r²SCAN+rVV10 predicts that the 8-formula-unit anatase TiO2 supercell with 4 Ge substituted for Ti (single SQS, zero stress, space group P2221) (remark: not checked against measurements) has a mean bond length of Ge of 1.892 Å, an effective coordination number of Ge of 6, a mean bond length of Ti of 1.940 Å and an effective coordination number of Ti of 6.